{"compound": "rhombohedral Ni2Cu4Al", "space_group": "R3m", "method": "EAM (force field)", "c44 [GPa]": 28.06, "Poisson's ratio νH in the Hill approximation": 0.326, "longitudinal wave speed cL in a polycrystal [km/s]": 4.383, "transverse sound velocity vt of the polycrystalline aggregate [km/s]": 2.229, "Debye temperature from elastic constants [K]": 323.6}
{"compound": "tetragonal Zn2SiO4", "space_group": "I-42m", "measured": "Zn2SiO4 (willemite, R-3): Debye temperature = 815 K (298 K, calorimetric, effective value from heat capacity at room temperature)", "method": "rigid-ion Morse (force field)", "c44 [GPa]": 52.47, "Poisson's ratio νH in the Hill approximation": 0.382, "longitudinal wave speed cL in a polycrystal [km/s]": 5.928, "transverse sound velocity vt of the polycrystalline aggregate [km/s]": 2.587, "Debye temperature from elastic constants [K]": 376.6}
{"compound": "Ag3Cu7", "space_group": "Pmmm", "method": "PET-OMAD-S (machine-learned potential)", "c44 [GPa]": 76.73, "Poisson's ratio νH in the Hill approximation": 0.379, "longitudinal wave speed cL in a polycrystal [km/s]": 4.348, "transverse sound velocity vt of the polycrystalline aggregate [km/s]": 1.917, "Debye temperature from elastic constants [K]": 274.4}
{"compound": "orthorhombic CaMgSb2", "space_group": "Pmmn", "method": "DFT (PBEsol)", "c44 [GPa]": 20.36, "Poisson's ratio νH in the Hill approximation": 0.231, "longitudinal wave speed cL in a polycrystal [km/s]": 3.979, "transverse sound velocity vt of the polycrystalline aggregate [km/s]": 2.354, "Debye temperature from elastic constants [K]": 260.0}
{"compound": "tetragonal Ta8V", "space_group": "I4/mmm", "method": "PET-OMat-S (machine-learned potential)", "c44 [GPa]": 35.54, "Poisson's ratio νH in the Hill approximation": 0.410, "longitudinal wave speed cL in a polycrystal [km/s]": 3.877, "transverse sound velocity vt of the polycrystalline aggregate [km/s]": 1.513, "Debye temperature from elastic constants [K]": 195.6}
{"compound": "trigonal FeCo2Ni", "space_group": "P3m1", "method": "MEAM (force field)", "c44 [GPa]": 67.99, "Poisson's ratio νH in the Hill approximation": 0.324}
{"compound": "hexagonal Zr6GaSb2", "space_group": "P-62m", "method": "PET-MAD-S 1.6 (machine-learned potential)", "c44 [GPa]": 57.38, "max. Γ phonon freq. (computed cell) [cm⁻¹]": 253.1, "Poisson's ratio νH in the Hill approximation": 0.303, "longitudinal wave speed cL in a polycrystal [km/s]": 4.841, "transverse sound velocity vt of the polycrystalline aggregate [km/s]": 2.573, "Debye temperature from elastic constants [K]": 304.5}
{"compound": "rhombohedral KIBr2", "space_group": "R-3m", "method": "SevenNet-0 (machine-learned potential)", "c44 [GPa]": 0.47, "Poisson's ratio νH in the Hill approximation": 0.429}
{"compound": "tetragonal ordered ZnS0.4Te0.6", "space_group": "I-4m2", "method": "PET-OMat-S (machine-learned potential)", "c44 [GPa]": 33.49, "Poisson's ratio νH in the Hill approximation": 0.285, "longitudinal wave speed cL in a polycrystal [km/s]": 4.112, "transverse sound velocity vt of the polycrystalline aggregate [km/s]": 2.255, "Debye temperature from elastic constants [K]": 254.2}
{"compound": "Sr3Ca4Zn", "space_group": "P4/mmm", "method": "PET-MAD-S 1.6 (machine-learned potential)", "c44 [GPa]": 13.90, "Poisson's ratio νH in the Hill approximation": 0.220, "longitudinal wave speed cL in a polycrystal [km/s]": 3.541, "transverse sound velocity vt of the polycrystalline aggregate [km/s]": 2.121, "Debye temperature from elastic constants [K]": 200.5}
{"compound": "chalcopyrite CuBSe2", "space_group": "I-42d", "method": "DFT (PBEsol)", "c44 [GPa]": 66.14, "Poisson's ratio νH in the Hill approximation": 0.279, "longitudinal wave speed cL in a polycrystal [km/s]": 5.429, "transverse sound velocity vt of the polycrystalline aggregate [km/s]": 3.005, "Debye temperature from elastic constants [K]": 390.6}
{"compound": "tetragonal Mg4ScRh5", "space_group": "P4/mmm", "method": "SevenNet-0 (machine-learned potential)", "c44 [GPa]": 60.64, "Poisson's ratio νH in the Hill approximation": 0.329, "longitudinal wave speed cL in a polycrystal [km/s]": 5.159, "transverse sound velocity vt of the polycrystalline aggregate [km/s]": 2.603, "Debye temperature from elastic constants [K]": 347.2}